Simulation summary

Formula; Space group; System; Functional; μ_e in the photodiode [cm²/Vs]; Hole mobility in the photodiode [cm²/Vs]
MgGe₄Se₂; R3̄m; wavelength: 850, thickness: 1500, diameter: 30, bias: 3, gap: HSE06, bands: hse06; AMSET (on HSE06's bands); 1227.3; 924.7
BaSrO₂; R3̄m; wavelength: 248, thickness: 2000, diameter: 80, bias: 5, gap: HSE06, bands: semilocal; AMSET (on r2SCAN's bands); 31.3; 4.2
Ca₂ScIn₂GaO₈; Cm; -; AMSET (on r2SCAN's bands); 146.7; 2.8
KZnInAs2; Pnma; wavelength: 850, thickness: 1500, diameter: 30, bias: 3, gap: HSE06, bands: hse06; AMSET (on HSE06's bands); 1132.3; 110.7
Hg₃HfTe₂Br₆; P3̄m1; wavelength: 355, thickness: 2000, diameter: 50, bias: 3, gap: HSE06, bands: semilocal; AMSET (on r2SCAN's bands); 5.0; 2.7
CsZnInAs₂; Pnma; wavelength: 940, thickness: 600, diameter: 5, bias: 1.2, gap: HSE06, bands: hse06; AMSET (on HSE06's bands); 1707.5; 148.3
Sc₃InO₆; Pcca; wavelength: 193, thickness: 1200, diameter: 40, bias: 3, gap: HSE06, bands: semilocal; AMSET (on r2SCAN's bands); 106.2; 5.8
K2Sn2O3; I213; wavelength: 580, thickness: 600, diameter: 10, bias: 0.5, gap: G0W0, bands: semilocal; AMSET (on r2SCAN's bands); 34.8; 208.4